DFT results

[DFT (PBEsol)] Ru4Ni (Immm), (001) surface, 19.6 Å film: specific surface energy = 3.08 J m⁻²
[r2SCAN meta-GGA] GaCu2LaGe (100) (#129), film thickness 6.3 Å: specific surface energy = 1.37 J m⁻²
[MACE-MPA-0 (machine-learned potential)] CrW2TiN2 (110) (#99), film thickness 6.3 Å: specific surface energy = 1.88 J m⁻²
[PET-MAD-S 1.6 (machine-learned potential)] Al3AuIr2Zr3 (10-10) (#189), film thickness 12.6 Å: specific surface energy = 2.23 J m⁻²
[DFT (PBEsol)] Sc2Pt3Sn (P-3m1), (10-10) surface, 8.0 Å film: specific surface energy = 1.33 J m⁻²
[HSE03] Sc5GeTe4 (100) (#87), film thickness 4.6 Å (remark: doubtful: it includes the strain energy of another functional's geometry): specific surface energy = 0.74 J m⁻²
[DFT (PBEsol)] SnAg6Mg8 (11-20) (#148), film thickness 8.0 Å: specific surface energy = 0.86 J m⁻²
[DFT (PBEsol)] Ba4SbTe2Cl (100) (#139), film thickness 6.9 Å: specific surface energy = 0.29 J m⁻²
[GAM] CdAg2GeSe3Te (010) (#8), film thickness 4.2 Å (remark: doubtful: it includes the strain energy of another functional's geometry): specific surface energy = 0.28 J m⁻²
[HSE06 hybrid DFT] scheelite-type BiLiF4 (001), film thickness 11.2 Å: specific surface energy = 0.50 J m⁻²
[DFT (PBEsol)] Zn2Cd2KAs3 (11-20) (#166), film thickness 6.3 Å: specific surface energy = 0.51 J m⁻²
[r2SCAN meta-GGA] AlZn3Ag3 (0001) (#176), film thickness 8.9 Å: specific surface energy = 0.91 J m⁻²
[r2SCAN meta-GGA] InScSe2 (11-20) (#160), film thickness 3.8 Å: specific surface energy = 0.37 J m⁻²
[HSE12] BiAu2Y2 (100) (#127), film thickness 7.9 Å (remark: doubtful: it includes the strain energy of another functional's geometry): specific surface energy = 1.07 J m⁻²
[HISS] Li2ZrF6 (P-31m), (10-10) surface, 12.9 Å film (remark: doubtful: it includes the strain energy of another functional's geometry): specific surface energy = 0.28 J m⁻²
[r2SCAN meta-GGA] IrB3 (P-6m2), (11-20) surface, 8.7 Å film: specific surface energy = 1.98 J m⁻²
[r2SCAN meta-GGA] CoPS (010) (#14), film thickness 8.0 Å: specific surface energy = 1.54 J m⁻²
[HSE06 hybrid DFT] BaIrPtO6 (P312), (11-20) surface, 10.6 Å film: specific surface energy = 1.03 J m⁻²
[r2SCAN meta-GGA] Sc3NiCu2 (Cmmm), (010) surface, 20.2 Å film: specific surface energy = 1.40 J m⁻²
[r²SCAN+SOC] SrAuAs (P-6m2), (11-20) surface, 8.9 Å film (remark: doubtful: it includes the strain energy of another functional's geometry): specific surface energy = 0.83 J m⁻²
[r²SCAN+D3(BJ)-ATM] ScAuIn (P63/mmc), (10-10) surface, 8.3 Å film (remark: doubtful: it includes the strain energy of another functional's geometry): specific surface energy = 1.48 J m⁻²
[r²SCAN+SOC] Cu2BeBr4 (100) (#121), film thickness 11.2 Å (remark: doubtful: it includes the strain energy of another functional's geometry): specific surface energy = 0.14 J m⁻²
[HSE12s] In2B2PAs3 (010) (#8), film thickness 5.6 Å (remark: doubtful: it includes the strain energy of another functional's geometry): specific surface energy = 0.32 J m⁻²
[DFT (PBEsol)] ZnNiPdSr (11-20) (#160), film thickness 4.3 Å: specific surface energy = 1.15 J m⁻²